Computed values

compound  space group  system  functional  remark  result
delta-tantalum nitride  -  -  r²SCAN + SOC  not checked against measurements; the lattice has imaginary phonons at 295 K in one or more functionals  ρλ at constant λ 4.92 ×10⁻¹⁶ Ω m²
B<sub>2</sub>LuOs  Pnma, #62  structure optimized with r2SCAN, axes chosen so that c > a > b  r²SCAN + SOC  -  resistivity–mean free path product for transport along a, constant-λ approximation 44.2 ×10⁻¹⁶ Ω m²; resistivity–mean free path product for transport along b, constant-λ approximation 43.9 ×10⁻¹⁶ Ω m²; product of bulk resistivity and electron mean free path for current along c, with constant mean free path 45.5 ×10⁻¹⁶ Ω m²; resistivity times electron mean free path (same λ for all states, from the directional mean of the conductivity) 44.5 ×10⁻¹⁶ Ω m²
fcc Ca  Fm-3m  -  LAK  not checked against measurements  ρλ at constant λ 14.1 ×10⁻¹⁶ Ω m²
CsCl-type BeCu  -  -  DFT (PBEsol)  not checked against measurements  ρλ at constant λ 6.32 ×10⁻¹⁶ Ω m²